DFT results

We ran MS-PBEl on a (001)-oriented surface of aragonite (CaCO3) (d_slab = 15.9 Å) and found that its EA is 0.6 eV.
We ran DFT-LDA on the neutral point defect Pt_Te in a sheet of PtPd2Te3Se3 (36-atom supercell, elemental reference states) (remark: doubtful: it includes the strain energy of another functional's geometry) and found that its E_f is 2.2 eV.
When Pb substituting for Al in AgAlSiS4 (I-4) (1 in 5) is calculated with r2SCAN meta-GGA, the total spin magnetic moment of the cell is 0.999 μB and the maximum local spin moment is 0.128 μB.
When the point defect W_V in t-LaVO4 (25% W doping) is calculated with SCAN, the total spin magnetic moment of the cell is 0.926 μB and the maximum local spin moment is 0.299 μB.
We ran vdW-DF2 on the neutral point defect Va_Se (site 4 of 8) in trigonal Cd5Zn3Se8 (P3m1, no. 156) (48-atom supercell, elemental reference states) (remark: doubtful: it includes the strain energy of another functional's geometry) and found that its E_f is 1.0 eV.
When the (110) surface of Mn2CoSn (F-43m) (4.2 Å film) is calculated with GGA-PBEsol (remark: doubtful: the cells may be in different spin or electronic states, so their differences needn't come from the stated change), the surface formation energy is 1.7 J/m^2.
We ran r2SCAN meta-GGA on cubic Y4Bi3 (I-43d, no. 220) and found that its N(E) within ~0.4 eV of EF is 0.936 states/eV per atom.
We ran DFT-LDA on the (100) surface of YScAs (P4/nmm) (10.2 Å film) and found that its N(E) within ~0.2 eV of EF is 1.103 states/eV per atom.
We ran r²SCAN+SOC on the point defect Zn_Ga in orthorhombic AgCu2GaS4 (Pmn2_1, no. 31) (on 1 of 4 sublattice sites) and found that its N(E) within ~0.4 eV of EF is 0.670 states/eV per atom.
When tetragonal Ta3V2C5 (110) (I4/mmm, no. 139) (d_slab = 8.7 Å) is calculated with HSE06 hybrid DFT (remark: doubtful: it includes the strain energy of another functional's geometry), the surface formation energy is 1.5 J/m^2.
We ran AM05 on tetragonal Fe5CoPd2Ni2 (P4/mmm, no. 123) and found that its N(E) within ~0.4 eV of EF is 0.926 states/eV per atom, its spin polarization ratio near the Fermi energy is -51.44 % and its maximum local spin moment is 2.821 μB.
We ran r2SCAN meta-GGA on the neutral point defect Hf_i in rhombohedral SrHfO3 (R-3, no. 148) (30-atom supercell, elemental reference states) (remark: doubtful: two programs disagree under PBEsol) and found that its E_f is 4.1 eV.